{"compound": "AB-type thermal ALD of PtSi (A = PtCl₂(CO)₂, B = Si₂H₆) on Si-terminated PtSi(011) (cell axes b < a < c)", "system": "doses: 10 Pa for 2 s then 100 Pa for 10 s, with 5 s purges", "method": "a mean-field microkinetic model on r²SCAN+rVV10//rev-vdW-DF2 (worse than guessing on published processes)", "remark": "this model missed its lab check; growth from the precursor alone may be false; the model has no sink for the precursor's carbon, so any that stays limits growth; some by-products' volatility is assumed; saturation is unsure, as dense layers rebuild the surface; no growth of PtSi, with solid C favoured; that may be false, as this functional puts deposition too far uphill", "net GPC (Pt, 100 °C) [atoms/nm²]": 0.00, "net GPC (Si, 100 °C) [atoms/nm²]": 0.00}